Computed values

V_Ga + H near the SiO2/GaN interface (polar faces), at a depth of 3.3 Å in GaN, measured from interface 1 between its Ga face (0001) and SiO2 by DFT (r2SCAN) (remark: one site in one model; one charge is only metastable; a broken-symmetry spin state; the same calculation in HSE06 missed its lab check) → ε(+1/0) − E_VBM, GaN -0.03 eV
an O vacancy near the interface of Al2SiO5 on GaN(0001), 0.8 Å into the amorphous Al2SiO5 from interface 1, the Ga face, (0001), of GaN against Al2SiO5, at a site bonded to 2 Al + 1 Ga by TASK (remark: one site in one model; the same calculation in HSE06 missed its lab check) → ε(+1/0) − E_VBM, GaN 2.22 eV
interstitial H near the interface of Si3N4 on GaN(1-100), 4.6 Å into the amorphous Si3N4 from interface 2, bonded to 1 N at charge +1, bonded to 1 Si at charge -1 by HISS (remark: one site in one model; one charge is only metastable; the same calculation in HSE06 missed its lab check) → ε(+1/0) − E_VBM, GaN 6.67 eV, ε(+1/-1) − E_VBM, GaN 4.30 eV